Computed values

Crystal & Case & Theory & Remark & Result \\
\hline
amorphous Ga-Zn-O with Ga:Zn = 5:1 & O atom (of a hydroxyl; neighbours Ga at 1.82 Å (which has 4 O), Ga at 1.97 Å (6 O); H at 0.979 Å; 0.98 Å from the defect) at interstitial H (charge +1; as a hydroxyl; nearest metals Ga at 2.3 Å, Ga at 2.4 Å, Ga at 2.5 Å, Ga at 2.5 Å and Ga at 3.1 Å), 1 eV broadening, energies calibrated against the measured ZnO peak & r²SCAN with half a core hole & not checked against measurements; a learned potential made the glass & absolute height of the 1st of 3 peaks in the oxygen K-edge absorption spectrum 1.41 Mb; O K-edge XANES peak height (absolute cross section, 2nd of 3 peaks) 0.90 Mb; maximum cross-section of the 3rd of 3 peaks in the O K-edge absorption spectrum 0.63 Mb \\
In-Ga-Zn oxide (amorphous, 1:3:6 metal atomic ratio) & O atom (neighbours Ga at 1.80 Å (which has 4 O), Zn at 1.89 Å (4 O), Zn at 1.95 Å (4 O)), pristine, quenched model 8, 1 eV broadening, energies calibrated against the measured ZnO peak & r²SCAN with half a core hole & not checked against measurements; a learned potential made the glass & absolute height of the 1st of 4 peaks in the oxygen K-edge absorption spectrum 1.01 Mb; O K-edge XANES peak height (absolute cross section, 2nd of 4 peaks) 1.09 Mb; maximum cross-section of the 3rd of 4 peaks in the O K-edge absorption spectrum 0.70 Mb; cross section at the 4th of 4 maxima in the O K-edge XANES 0.51 Mb \\
amorphous In-Ga-O with In:Ga = 2:1 & O atom (neighbours In at 2.05 Å (which has 6 O), In at 2.12 Å (6 O), In at 2.17 Å (6 O), In at 2.65 Å (5 O); 2.75 Å from the defect) at an O vacancy (charge 0; the missing O was bonded to 2 In and 1 Ga; nearest metals In at 1.6 Å, Ga at 1.7 Å, In at 2.6 Å, In at 3.3 Å and In at 3.6 Å), 1 eV broadening, energies calibrated against the measured ZnO peak & r²SCAN with a full core hole & not checked against measurements; a learned potential made the glass & absolute height of the 1st of 3 peaks in the oxygen K-edge absorption spectrum 1.03 Mb; O K-edge XANES peak height (absolute cross section, 2nd of 3 peaks) 0.65 Mb; maximum cross-section of the 3rd of 3 peaks in the O K-edge absorption spectrum 0.71 Mb \\
In-Ga-Zn oxide (amorphous, 2:3:1 metal atomic ratio) & O atom (neighbours Ga at 1.88 Å (which has 5 O), Ga at 1.89 Å (4 O), In at 2.09 Å (6 O), Zn at 2.27 Å (5 O)), pristine, quenched model 8, 1 eV broadening, energies calibrated against the measured ZnO peak & LAK with a full core hole on r²SCAN geometries & not checked against measurements; a learned potential made the glass & absolute height of the 1st of 3 peaks in the oxygen K-edge absorption spectrum 0.99 Mb; O K-edge XANES peak height (absolute cross section, 2nd of 3 peaks) 0.95 Mb; maximum cross-section of the 3rd of 3 peaks in the O K-edge absorption spectrum 0.42 Mb \\